DFT results

When an In atom (bonded to 5 O; 2.76 Å from the defect) at interstitial H (charge +1; as a hydroxyl; nearest metals Zn at 2.3 Å, Zn at 2.5 Å, In at 2.5 Å, In at 2.6 Å and In at 2.8 Å) in amorphous InGaZnO4 is calculated with HSE06 on r2SCAN geometries (remark: such values missed their lab check, which had only other elements; a learned potential made the glass; the sign means little, as η is near 1), the ¹¹⁵In NMR quadrupolar coupling parameter C_Q is 252 MHz.